Within DFT (PBEsol), ZnIrLa [P-6m2, #187] is found to have a lowest zone-center optical phonon frequency (negative if imaginary) of 70.28 1/cm. Al2Au2SSe3 [C2, #5] was studied in r2SCAN meta-GGA, where its lowest zone-center optical phonon frequency (negative if imaginary) equals 41.77 1/cm, its average high-frequency dielectric constant equals 6.710 and its n_avg (long-wavelength limit, mean over directions) equals 2.590. PbIn2CdO6 [R3, #146] was studied in r2SCAN meta-GGA, where its lowest zone-center optical phonon frequency (negative if imaginary) equals 101.1 1/cm. Within PET-OMat-S (machine-learned potential), AuCrZr2 [Fm-3m, #225] is found to have a lowest zone-center optical phonon frequency (negative if imaginary) of 112.0 1/cm.